Computed values

LDA gives the (100) AlAsO4 surface (P21) (13.3 Å slab) (remark: doubtful: a missing or small moment may come from starting with too little spin, or none) a work function of 7.6 eV.
HSE06 predicts that the (001) Pd4LaGe2 surface (P42/mnm) (3.9 Å slab) has a work function of 4.0 eV.
optB88-vdW predicts that the (100) NbVO4 surface (Cmm2) (9.9 Å slab) has a work function of 4.6 eV.
HISS predicts that the (010) Ag5F6 surface (C2/m) (9.7 Å slab) has a work function of 6.6 eV.
r2SCAN predicts that the (11-20) InNbHfC surface (P-3m1) (4.8 Å slab) has a work function of 3.8 eV.
r2SCAN predicts that the (010) RhV4 surface (C2/m) (8.3 Å slab) has a work function of 4.5 eV.
PBEsol predicts that the (11-20) Ni3C surface (P6322) (6.8 Å slab) has a work function of 4.7 eV.
LDA gives a sheet of NbMoS4 (Cm) (2 layers) a work function of 6.3 eV.